DFT results

LuCuSn (space group P6_3mc), (10-10) plane strained biaxially by +0.8% by PBE+rVV10L → near-Fermi-level density of states (DOS, window half-width ≈ 0.2 eV) 0.153 states/eV per atom
YTiO3 (space group Pm-3m) by r2SCAN → near-Fermi-level density of states (DOS, window half-width ≈ 0.2 eV) 0.392 states/eV per atom
AgCu2Sb (space group F-43m), 2 GPa by PBEsol → near-Fermi-level density of states (DOS, window half-width ≈ 0.2 eV) 0.332 states/eV per atom, Fermi-surface average of v_F 6.269 10⁵ m/s
ScSbGe2Te2 (space group P4mm), +1% biaxial strain in the (001) plane by r2SCAN (remark: doubtful) → near-Fermi-level density of states (DOS, window half-width ≈ 0.2 eV) 0.484 states/eV per atom
La2Ag4CdGa (space group R-3m) by PBE → near-Fermi-level density of states (DOS, window half-width ≈ 0.2 eV) 0.535 states/eV per atom
MnFeCo2 (space group I-4m2) by PBE (remark: not the ground state) → near-Fermi-level density of states (DOS, window half-width ≈ 0.2 eV) 1.421 states/eV per atom, Fermi-surface average of v_F 2.566 10⁵ m/s, spin polarization P close to the Fermi level 5.86 %, largest single-site spin moment (m_max) 1.656 μ_B
TaNbN2 (space group P-6m2), (10-10) plane strained biaxially by +3.6% by PBEsol+SOC → near-Fermi-level density of states (DOS, window half-width ≈ 0.2 eV) 0.183 states/eV per atom, Fermi-surface average of v_F 4.082 10⁵ m/s
Li2MgIn (space group Fm-3m) by PBEsol+D3(BJ) → near-Fermi-level density of states (DOS, window half-width ≈ 0.2 eV) 0.280 states/eV per atom, Fermi-surface average of v_F 10.13 10⁵ m/s
InWAs3 (space group R-3c), same cell size and shape as LaWAs3 by LDA → near-Fermi-level density of states (DOS, window half-width ≈ 0.2 eV) 0.643 states/eV per atom
W2NbCN2 (space group P3m1) by PBE → near-Fermi-level density of states (DOS, window half-width ≈ 0.2 eV) 0.337 states/eV per atom, Drude plasma energy ħω_p averaged over directions 4.233 eV, Drude plasma frequency for light polarized in the basal plane 4.500 eV, intraband plasma energy for polarisation parallel to the c axis 3.641 eV, directionally averaged resistivity–mean free path product 13.17 10⁻¹⁶ Ω m², bulk resistivity × MFP, basal plane 12.07 10⁻¹⁶ Ω m²
SrZrZn4Sb4 (space group P2/m) by PBEsol → near-Fermi-level density of states (DOS, window half-width ≈ 0.2 eV) 0.452 states/eV per atom
Nb2Se3Te (space group P3m1) by PBE+D3(BJ) → near-Fermi-level density of states (DOS, window half-width ≈ 0.2 eV) 0.878 states/eV per atom
GaAlNAs (space group Pmm2) by PBE → near-Fermi-level density of states (DOS, window half-width ≈ 0.2 eV) 0.153 states/eV per atom, Fermi-surface average of v_F 4.497 10⁵ m/s
HfTi3C4 (space group C2/m) by LDA → near-Fermi-level density of states (DOS, window half-width ≈ 0.2 eV) 0.151 states/eV per atom
A15 V3Pt (space group Pm-3n), (110) plane strained biaxially by +1.5% by PBE → near-Fermi-level density of states (DOS, window half-width ≈ 0.2 eV) 1.410 states/eV per atom, E_strain 6.701 meV per atom, mean in-plane stress σ_∥ (positive = tensile) 5.223 GPa
TaNbCN (space group Pm) by PBEsol → near-Fermi-level density of states (DOS, window half-width ≈ 0.2 eV) 0.532 states/eV per atom